Within HSE06, a complex of N replacing O and B replacing Si (NO–BSi) in α-quartz silica (charge 0, spin 1, about C1 symmetry, nucleus: O with 2 Si at 1.59 to 1.62 Å, 2.63 Å from the atom with the most spin) (remark: the ground state is unsure; HSE06, which gave the structure, may spread the hole too far) is found to have an isotropic ¹⁷O hyperfine coupling a of -7.19 MHz, an axial ¹⁷O hyperfine coupling b (A∥ = a + 2b) of -2.40 MHz, a quadrupole coupling eQVzz/h of ¹⁷O of -5.24 MHz, a field-gradient asymmetry η of 0.14, a net spin on the atom (in its Voronoi cell) of 0.029 electrons and a net s spin on the atom (in its PAW sphere) of 0.002 electrons. A complex of interstitial O and interstitial O (O_{i}–O_{i}) in monoclinic hafnium oxide (charge -1, spin 1/2, about C1 symmetry, nucleus: O with 2 O at 2.01 to 2.27 Å and 3 Hf at 2.09 to 2.36 Å, part of the defect and with the most spin) was studied in r²SCAN on HSE06 geometries (remark: this charge is never the stable one; in a test radical the isotropic part was over 25% off the all-electron value), where its isotropic ¹⁷O hyperfine coupling a equals -86.6 MHz and its axial ¹⁷O hyperfine coupling b (A∥ = a + 2b) equals -90.0 MHz.